Formula & Symmetry & Case & measured & Method & Result \\
\hline
WNi3AlGa & P4mm & - & - & r2SCAN & atomic volume 12 Å³/atom \\
TlHgF3 & Pm-3m & - & - & HSE06 & theoretical minimum direct energy gap 5.245 eV; median optical transition energy 8.759 eV \\
SrPtCuGe2 & I-4m2 & - & - & MACE-MPA-0 (machine-learned potential) & bulk modulus 72 GPa \\
ordered AgCd0.5Zn1.5GaS4 & P1 & -3% [010] uniaxial strain & - & PBEsol & atomic volume 20 Å³/atom \\
Ti2Ge & I4/mcm & - & - & HSEsol & DOS within ~0.2 eV of E_F 0.362 states/eV per atom \\
BaSn2Te3 & P-3m1 & +1.2% uniaxial strain along [0001] & - & HSE06 & length of lattice vector a 4.627 Å; unit-cell parameter c 23.33 Å; density 5.818 g/cm³; nearest-neighbor distance averaged over all atoms 3.268 Å; minimum distance from Te to its nearest neighbors 3.223 Å; longest center-to-vertex distance in the Te coordination polyhedron 3.465 Å \\
SrPdTe & I41md & - & - & PBEsol & E_form -1.1 eV atom⁻¹ \\
bcc Sn & Im-3m & at 4.5 GPa & Sn (α (gray tin)) at ambient pressure: band gap = 0.0 eV & mBEEF & theoretical energy band gap 0.0 eV \\
Au2InSn & Pmmn & input structure: Pmmn, No. 59 & - & r2SCAN & E_form -0.2 eV atom⁻¹ \\
monoclinic InNbO4 & - & -0.8% [100] uniaxial strain & - & mBJ & theoretical minimum direct energy gap 4.314 eV \\
Mg6Cd2Zn4Te3S9 & Pm & - & - & PBEsol & length of lattice vector a 7.025 Å; lattice constant b 4.078 Å; unit-cell parameter c 20.25 Å; density 3.755 g/cm³; nearest-neighbor distance averaged over all atoms 2.449 Å; conventional unit cell angle β 96.33 degrees \\
Co2NiSn & P4/mmm & lattice parameters set to Pd2NiSn values & - & PBEsol+SOC & total magnetic moment per atom 0.6 μB per atom \\